Simulation summary

r2SCAN+rVV10 predicts that P21/c Co2Al9(101) on Fd-3m Bi2Ru2O7(111) has an interface separation energy of 3.03 J/m^2, a shortest interatomic distance across the interface of 1.76 Å and a CPD of -1.06 eV.
r2SCAN+rVV10 predicts that Pm-3n V3Si(100) on Fm-3m PbSe(100) (remark: this method failed a lab check: work of separation) has an interface separation energy of 1.96 J/m^2.
r2SCAN+rVV10 gives PaAs2(001) [P4/nmm] on top of TaSi2(10-10) [P6_422] an interface separation energy of 1.97 J/m^2, a shortest interatomic distance across the interface of 2.47 Å and a CPD of 0.78 eV.
r2SCAN+rVV10 predicts that NdPt2(111) [Fd-3m] on top of La2O2S(0001) [P-3m1] (remark: this method failed a lab check: work of separation) has an interface separation energy of 1.33 J/m^2.
r2SCAN+rVV10 predicts that Pm-3m SrMg(110) on Pnma Co2Si(100) has an interface separation energy of 2.75 J/m^2, a shortest interatomic distance across the interface of 2.59 Å and a CPD of -1.88 eV.
r2SCAN+rVV10 gives the NaCl(001)–CuAu(101) interface (remark: this method failed a lab check: a work of adhesion's change between two substrates) a work of interfacial separation per unit area of 0.40 J/m^2, a W_ad (capped at 2γ_metal) of 0.40 J/m^2 and a wetting angle θ of 136 degrees.
r2SCAN+rVV10 gives YSi2(001) [I4_1/amd] on top of WS2(0001) [P6_3/mmc] (remark: this method failed a lab check: work of separation) an interface separation energy of 0.33 J/m^2.
r2SCAN+rVV10 gives GeSe(100) [Pnma] on top of MgB4(100) [Pnma] an interface separation energy of 0.69 J/m^2 and a shortest interatomic distance across the interface of 2.35 Å.
r2SCAN+rVV10 gives La(0001) [P6_3/mmc] on top of RuSb2(110) [Pnnm] (remark: this method failed a lab check: work of separation) an interface separation energy of 2.56 J/m^2.
r2SCAN+rVV10 predicts that NiAl(110) [Pm-3m] on top of SnSe(100) [Pnma] (remark: this method failed a lab check: work of separation) has an interface separation energy of 0.89 J/m^2.
r2SCAN+rVV10 predicts that ZrN(100) [Fm-3m] on top of MgAu(100) [Pm-3m] has an interface separation energy of 2.18 J/m^2, a shortest interatomic distance across the interface of 2.16 Å and a CPD of -1.33 eV.
r2SCAN+rVV10 predicts that In(101) on N-ended Ta2N(11−21) (ε-Fe2N structure) has a work of interfacial separation per unit area of 1.23 J/m^2, a W_ad (capped at 2γ_metal) of 1.03 J/m^2, a wetting angle θ of 0 degrees and an interfacial distance of 1.84 Å.